Calculated properties

Within r2SCAN, CdZn4Se2Te3 (R3m) (+2% uniaxial strain along [1-100], other dimensions held) is found to have a calculated VBM–CBM gap of 0.6 eV.
HgZn3Se4 (P-43m) (on the lattice of HgZn3S4) was studied in HSE06, where its calculated VBM–CBM gap equals 2.1 eV.
Within HSE06, GaAl4As5 (Imm2) is found to have a calculated VBM–CBM gap of 2.1 eV.
Within GW (G₀W₀@r2SCAN), Ge2Te5 (C2/m) is found to have a calculated VBM–CBM gap of 0.3 eV.
Within PBEsol, WMoAl2 (Pmmm) is found to have a calculated VBM–CBM gap of 0.0 eV.
Within HSE06, SrHfNiAs2 (I-4m2) (on the lattice of SrTiNiAs2) (remark: doubtful) is found to have a calculated VBM–CBM gap of 0.4 eV.
Within HSE06, AlBNP (P3m1) (at 15 GPa) is found to have a calculated VBM–CBM gap of 1.9 eV.
Within HSE06, KInSTe (Cc) (on the lattice of AgInSTe) is found to have a calculated VBM–CBM gap of 2.1 eV.
Sr4SSe3 (R-3m) was studied in r2SCAN50+SOC, where its calculated VBM–CBM gap equals 5.3 eV.
Within DD-r2SCANH, LiSnF3 (R3m) is found to have a calculated VBM–CBM gap of 6.3 eV.
In3Al2As3Sb2 (R3m) (+1.5% biaxial strain in the (10-10) plane) was studied in HSE12s+SOC, where its calculated VBM–CBM gap equals 0.0 eV.
Within r2SCAN, Hf2Rh (I4/mcm) is found to have a calculated VBM–CBM gap of 0.0 eV. In experiments on Hf2Rh (Ti2Ni type, Fd-3m), the band gap is 0 eV (a metal, no gap).